{"formula": "clean W(110) surface", "case": "surface W atom (bonded to H and 10 W, and to C of the adsorbate; level with the adsorbate-free surface's top heavy atom) beside reacted SiMe3(NHSiMe3) (split into C5H16NSi2 (on W) and CH3 (on W)), 0.88 nm⁻² coverage", "xc": "r2SCAN ΔSCF on r2SCAN+rVV10 geometries", "remark": "its lab check passed, but had no case like this; other products may be lower", "binding energy of the W 4f7/2 photoemission line (zero at the Fermi level, calibrated using one measured line) [eV]": 31.21, "W 4f7/2 core-level shift with respect to the substrate line [eV]": -0.18, "W 4f7/2 XPS shift due to initial-state effects, measured from the substrate's own peak [eV]": -0.06, "final-state term of ΔEB(W 4f7/2) relative to the substrate peak [eV]": -0.12}
{"formula": "monoclinic HfO2(010) between W(110) electrodes", "case": "W atom (bonded to 2 O at 2.08 to 2.22 Å and 8 W at 2.67 to 3.26 Å; in the electrode's outer plane) in a stack", "xc": "LAK ΔSCF on r2SCAN geometries", "remark": "atoms' shifts narrowly missed their lab check; one small model of the interface", "tungsten 4f7/2 photoelectron binding energy Eb below the Fermi level, calibrated to one experimental reference line [eV]": 31.23, "W 4f core-level shift relative to the mean binding energy inside the electrode [eV]": 0.16}